First-principles data

Task: estimate the optB88-vdW//rev-vdW-DF2 result for adsorbed HCOOH on Mo(110) with preadsorbed C$_{6}$H$_{6}$ at 1.7 per nm² (1.75 nm² surface supercell) (remark: the same calculation in rev-vdW-DF2 missed its lab check on clean surfaces).
Answer: adsorption energy ΔE$_{ads}$ (exothermic negative) -1.72 eV

Q: What does r²SCAN+rVV10//rev-vdW-DF2 give for WCl$_{6}$ adsorbed on (112)-oriented, Si-terminated tetragonal WSi$_{2}$ after prior adsorption of 6.4 Cl atoms/nm² (1.24 nm² surface supercell) (remark: the same calculation in rev-vdW-DF2 missed its lab check on clean surfaces; the surface itself rearranges; it may split as it lands; a ligand has nearly left the adsorbed molecule; the layer has a lower arrangement that the search missed; may include a further rebuilding of the surface)?
A: The adsorption energy ΔE$_{ads}$ (exothermic negative) is -0.83 eV.

Q: What does rev-vdW-DF2//r²SCAN+rVV10 give for atomic N adsorbed on GaAs(100)-(2×2), ending in As-S pairs (coverage 0.78 per nm²) (remark: not checked against measurements)?
A: The adsorbate binding energy E$_{b}$ (more negative = stronger binding) is -4.12 eV and the ΔE$_{ads}$ relative to ½ N$_{2}$(g) is 1.03 eV.

Task: estimate the r²SCAN+rVV10 result for Zr(NEtMe)4 adsorbed on GaN(0001), with OH on three in four of the top Ga atoms and H2O on the rest (molecular adsorbate, areal density 0.95 nm⁻²) (remark: not checked against measurements; the slab has an unscreened polarization field; the surface is metastable, as it has a lower form; at best metastable, as a reacted form is lower in r2SCAN+rVV10).
Answer: adsorbate binding energy E$_{b}$ (more negative = stronger binding) -1.14 eV

Task: estimate the rev-vdW-DF2 result for Ti(N(CH3)2)2Cl2 adsorbed on Si-terminated C54-TiSi2(111) precovered with 7.3 CH3 per nm² (1.36 nm² surface supercell) (remark: this method missed its lab check on clean surfaces; the surface itself rearranges; the layer rearranges into a lower form than its reference; an adsorbed state may be short-lived; the layer has a lower arrangement that the search missed; may include a further rebuilding of the surface).
Answer: adsorption energy ΔE$_{ads}$ (exothermic negative) -0.38 eV

Task: estimate the rev-vdW-DF2 result for the CF$_{4}$ adsorbate on Rh(100) (remark: this method missed its lab check).
Answer: adsorption energy ΔE$_{ads}$ (exothermic negative) -0.15 eV and formation energy w.r.t. HF(g) + CH$_{4}$(g) + H$_{2}$(g) 2.36 eV

Q: What does r²SCAN+rVV10 give for NH2 adsorbed on bare anatase TiO2(001) (coverage 0.78 per nm², intact) (remark: not checked against measurements; the real surface's reconstruction is left out; the surface is metastable, as it has a lower form; a bond of the surface opens)?
A: The adsorbate binding energy E$_{b}$ (more negative = stronger binding) is -1.65 eV.

Task: estimate the r²SCAN+rVV10//rev-vdW-DF2 result for Ni(acac)2 adsorbed on Al/Ni-terminated NiAl(110) precovered with 4.9 C2H5 per nm² (1.64 nm² cell, acac: acetylacetonate) (remark: the same calculation in rev-vdW-DF2 missed its lab check on clean surfaces).
Answer: adsorption energy ΔE$_{ads}$ (exothermic negative) -0.81 eV

Task: estimate the RPBE-D3//r²SCAN+rVV10 result for HCOOH precursor or reactant on a fluorinated monoclinic ZrO$_{2}$($\bar{1}$11) surface with 18.0 fluorine atoms per nm² (molecular adsorbate, areal density 0.75 nm⁻²) (remark: not checked against measurements; the surface is metastable, as it has a lower form; a bond of the surface opens).
Answer: adsorbate binding energy E$_{b}$ (more negative = stronger binding) -0.72 eV

Q: What does RPBE//rev-vdW-DF2 give for Zn(C2H5)2 adsorbed on Ru(0001) precovered with 4.9 C2H5 per nm² (1.02 nm² cell) (remark: the same calculation in rev-vdW-DF2 missed its lab check on clean surfaces; an adsorbed state may be short-lived; the layer has a lower arrangement that the search missed; the search may have missed a lower arrangement of the layer)?
A: The adsorption energy ΔE$_{ads}$ (exothermic negative) is 0.89 eV.

Q: What does RPBE//rev-vdW-DF2 give for CO(ads) on RuAl(110) with Al/Ru termination (remark: the same calculation in rev-vdW-DF2 missed its lab check)?
A: The adsorption energy ΔE$_{ads}$ (exothermic negative) is -1.90 eV and the formation energy w.r.t. CH$_{4}$(g) + H$_{2}$O(g) + H$_{2}$(g) is 0.82 eV.

Task: estimate the optB88-vdW//rev-vdW-DF2 result for NiCp(NO) adsorbed on Ni/Si-terminated NiSi(111) precovered with 7.8 Ni per nm² (1.16 nm² cell) (remark: the same calculation in rev-vdW-DF2 missed its lab check on clean surfaces).
Answer: adsorption energy ΔE$_{ads}$ (exothermic negative) -3.21 eV

Q: What does rev-vdW-DF2 give for SiH4 adsorbed on Si-terminated TaSi2(10-12) precovered with 7.9 Br per nm² (1.53 nm² cell) (remark: this method missed its lab check on clean surfaces; the surface itself rearranges; it may split as it lands; the layer has a lower arrangement that the search missed; may include a further rebuilding of the surface)?
A: The adsorption energy ΔE$_{ads}$ (exothermic negative) is -0.21 eV.

Q: What does r²SCAN+rVV10 give for MeOH adsorbed on β-Si3N4(10-10) with 4.5 NH2 and 4.5 NH per nm² (molecular adsorbate, areal density 0.76 nm⁻²) (remark: not checked against measurements)?
A: The adsorbate binding energy E$_{b}$ (more negative = stronger binding) is -0.68 eV.

Task: estimate the r²SCAN+rVV10//rev-vdW-DF2 result for IrF6 adsorbed on Al/Ir-terminated IrAl(110) precovered with 15.6 Ir per nm² (1.02 nm² cell) (remark: the same calculation in rev-vdW-DF2 missed its lab check on clean surfaces).
Answer: adsorption energy ΔE$_{ads}$ (exothermic negative) -2.81 eV

Task: estimate the r²SCAN+rVV10 in VASP result for Sn(NMe2)4 adsorbed on hydroxylated rutile SnO2(110), with 4.7 terminal OH and 4.7 bridging OH per nm² (molecular adsorbate, areal density 0.78 nm⁻²) (remark: not checked against measurements; depends on the slab's thickness; at best metastable, as a reacted form is lower in r2SCAN+rVV10).
Answer: adsorbate binding energy E$_{b}$ (more negative = stronger binding) -1.04 eV

Task: estimate the r²SCAN+rVV10 result for SiMe3(NMe2) adsorbed on InP(100)-(2×2), ending in P dimers with one H each (molecular adsorbate, areal density 0.72 nm⁻²) (remark: not checked against measurements).
Answer: adsorbate binding energy E$_{b}$ (more negative = stronger binding) -0.68 eV

Task: estimate the r²SCAN+rVV10//rev-vdW-DF2 result for AlHCl2 adsorbed on Al/Cu-terminated η2-CuAl(001) (axes b < c < a) (remark: the same calculation in rev-vdW-DF2 missed its lab check).
Answer: adsorption energy ΔE$_{ads}$ (exothermic negative) -2.23 eV and E$_{form}$ (ref. Al(s), HCl(g), H$_{2}$(g)) -3.91 eV

Task: estimate the optB88-vdW//rev-vdW-DF2 result for TiF4 adsorbed on Al-terminated γ-TiAl(110) precovered with 3.7 CH3CH(CH2)CH3 per nm² (1.37 nm² surface supercell) (remark: the same calculation in rev-vdW-DF2 missed its lab check on clean surfaces; the surface itself rearranges; may include a further rebuilding of the surface).
Answer: adsorption energy ΔE$_{ads}$ (exothermic negative) -2.04 eV and ΔE$_{ads}$ relative to the clean surface (positive = weaker adsorption) 0.61 eV

Task: estimate the ωB97M-V//r²SCAN+rVV10 result for acetic acid adsorbed on α-cristobalite SiO2(101) with 4.9 OCH3 per nm² (molecular adsorbate, areal density 0.61 nm⁻²) (remark: not checked against measurements; distant slab atoms move, so it may depend on the cell's size).
Answer: adsorbate binding energy E$_{b}$ (more negative = stronger binding) -0.61 eV

Task: estimate the rev-vdW-DF2//r²SCAN+rVV10 result for AlEt3 adsorbed on chlorinated monoclinic HfO2(-111), with 2.3 terminal Cl and 6.9 bridging Cl per nm² (coverage 0.76 per nm², intact) (remark: not checked against measurements; counts from the monomer, though the vapour can be largely dimers).
Answer: adsorbate binding energy E$_{b}$ (more negative = stronger binding) -0.72 eV

Task: estimate the rev-vdW-DF2 result for adsorbed Al(iPr-amd)(CH$_{3}$)$_{2}$ on Ni$_{2}$Al$_{3}$(10$\bar{1}$1) with Al termination (iPr-amd: N,N'-diisopropylacetamidinate) (remark: this method missed its lab check; some starts fell apart, so it may be short-lived).
Answer: adsorption energy ΔE$_{ads}$ (exothermic negative) -1.73 eV and ΔE$_{f}$ [Al(s), CH$_{4}$(g), NH$_{3}$(g), H$_{2}$(g) reference] 4.95 eV

Q: What does r²SCAN+rVV10 give for the N adatom on AlN(0001) with 0.75 ML OH and 0.25 ML H$_{2}$O (per top-layer Al atom) (surface coverage 1.00 /nm²) (remark: not checked against measurements; the slab has an unscreened polarization field; the surface is metastable, as it has a lower form; at best metastable, as a reacted form is lower in r2SCAN+rVV10)?
A: The adsorbate binding energy E$_{b}$ (more negative = stronger binding) is -0.08 eV and the ΔE$_{ads}$ relative to ½ N$_{2}$(g) is 4.71 eV.

Q: What does ωB97M-V//r²SCAN+rVV10 give for SiMe4 adsorbed on Ge(100)-(2×1), with one OH and one H on each dimer, and every OH on the same side of the row (molecular adsorbate, areal density 0.78 nm⁻²) (remark: not checked against measurements)?
A: The adsorbate binding energy E$_{b}$ (more negative = stronger binding) is -0.41 eV.